First-principles data

Al4AsPSb2 [Pmm2], Pm order with 62% unlike pairs by PBE => total energy with respect to the Pm configuration with 46% unlike-atom pairs 17.75 meV atom⁻¹